- hydroxylated monoclinic HfO2(-111) surface (2.3 terminal OH/nm², 2.3 bridging OH/nm²), C atom (bonded to 2 H, C and Ga, and to Hf of the surface) of intact adsorbed GaEt3, at a coverage of 0.76/nm²: PBEsol ΔSCF on r²SCAN+rVV10 geometries (remark: its lab check passed, but had no case like this) C 1s core ionization energy (relative to the vacuum level of the surface with no adsorbate, calibrated using one experimental peak) 288.37 eV
- adsorbate-free Ru(0001), C atom (bonded to 3 H and C) of intact adsorbed acetic acid, at a coverage of 0.99/nm²: RPBE ΔSCF on r²SCAN+rVV10 geometries (remark: the hole is probably overscreened in this small cell; a charge-transfer final state, so the main line may lie higher) C 1s core-level binding energy (CLBE, Fermi-level reference, aligned to one measured peak) 285.91 eV
- CH3-functionalized a-SiO2 with 4.1 Si-CH3 sites per nm², C atom (in C2H4O2; bonded to 2 O and C, and to C of the surface) of reacted acetic acid (turned into C3H7O2 (with CH3 from the slab, on Si)), at a coverage of 0.69/nm²: HSE06 ΔSCF on r²SCAN+rVV10 geometries (remark: its lab check passed, but had no case like this; one small patch, and a learned potential made the glass; other products may be lower) C 1s core ionization energy (relative to the vacuum level of the surface with no adsorbate, calibrated using one experimental peak) 292.93 eV